First-principles data

HLE16 predicts that Cu4InGaAl2S8 (Amm2) has a CBM effective mass of 0.34 m0.
TASK predicts that rhombohedral GaCdSbTe (R3m) has a CBM effective mass of 0.05 m0.
PBEsol gives cubic SnMg₄GeO₈ (F4̄3m) a CBM effective mass of 0.29 m0.
r2SCAN gives orthorhombic Nb₃Sc₆Li₂NaN₁₂ (Fmm2) a CBM effective mass of 0.53 m0.
PBEsol predicts that tetragonal Pb₂Cl₅F (I4mm) has a CBM effective mass of 0.35 m0.
LDA predicts that triclinic PbSn₅O₈ (P1̄) (remark: doubtful) has a CBM effective mass of 0.65 m0.
r2SCAN predicts that orthorhombic SrBa₂Cl₆ (Immm) (remark: doubtful) has a CBM effective mass of 0.93 m0.
GAM gives tetragonal TlMgCsF₄ (I4mm) a CBM effective mass of 0.64 m0.
SCAN+rVV10 gives ScSe2 (P-1) a CBM effective mass of 0.50 m0.
r2SCAN predicts that tetragonal CaCs₂Cl₂I₂ (I4/mmm) has a CBM effective mass of 0.84 m0.
r2SCAN+SOC gives trigonal Cd₂KCsSb₂ (P3̄m1) (remark: doubtful: the gap is so narrow that the bands may be inverted) a CBM effective mass of 0.04 m0.
rVV10 predicts that a sheet of Sb6S4Se2Te3 (Cm) (1 layer) has a CBM effective mass of 0.12 m0.
LDA predicts that a sheet of HRhS2 (Pmn21) (2 layers) (remark: doubtful) has a CBM effective mass of 0.20 m0.
PBEsol predicts that tetragonal Mg₄AsSe₂I (I4̄) has a CBM effective mass of 0.16 m0.
r2SCAN predicts that rhombohedral SnPbSSe (R3m) has a CBM effective mass of 0.24 m0.
r2SCAN+D3(BJ) predicts that trigonal In₂TeSe (P3̄m1) has a CBM effective mass of 0.10 m0.
HSE03 gives monoclinic TiRbSe₂ (C2/c) (remark: doubtful) a CBM effective mass of 1.57 m0.
TASK gives monoclinic HgTl₂Br₄ (C2/m) a CBM effective mass of 0.58 m0.
MGGAC predicts that Ca4PBr5 (C2/m) has a CBM effective mass of 0.59 m0.
r2SCAN predicts that monoclinic Sn₂HgZnTl₄S₈ (P2) has a CBM effective mass of 0.68 m0.
r2SCAN gives tetragonal BiAgF₄ (P4/mmm) a CBM effective mass of 0.50 m0.
HSE03 predicts that a 2D sheet of monoclinic Pt₂Sn₂SSe₇ (Cm) (N = 2 layers) has a CBM effective mass of 0.60 m0.
r2SCAN+D3(BJ) gives Ga4Al4Te3SeS4 (P3m1) a CBM effective mass of 0.50 m0.
HLE17 gives rhombohedral V₂Ca₃O₈ (R3̄m) a CBM effective mass of 3.02 m0.